| Formula | Symmetry | System | Method | Result |
|---|---|---|---|---|
| monoclinic Mn₃Zn₃O₈ | C2/m, monoclinic | (111̄) facet, terminated by Mn₂O₄ over Zn and, on the other side, terminated by Zn over 2 O | r2SCAN | mean surface excess energy per unit area 1.00 J m-2; isotropic part of the mean tensile surface stress 1.9 N/m |
| orthorhombic Ga₃Pt₅ | Cmmm, orthorhombic | (110) facet, terminated by half a layer of Ga over Pt and, on the other side, terminated by half a layer of Ga over 2 Pt | r2SCAN | mean surface excess energy per unit area 1.21 J m-2; isotropic part of the mean tensile surface stress 1.7 N/m |
| pyrite-type silicon diphosphide | - | (110) facet, terminated by SiP₂ (out of Si₂P₂) over P and, on the other side, terminated by P over Si (out of Si₂P₂) and P | r2SCAN | mean surface excess energy per unit area 0.99 J m-2; isotropic part of the mean tensile surface stress 1.5 N/m |
| monoclinic NiZnP₄O₁₂ | C2/c, monoclinic | (100) facet, terminated by O over PO and, on the other side, terminated by O over O and O | r2SCAN+U | mean surface excess energy per unit area 0.80 J m-2; position of filled surface states above the valence band edge 0.47 eV; empty surface state depth below EC 0.69 eV; isotropic part of the mean tensile surface stress 1.9 N/m |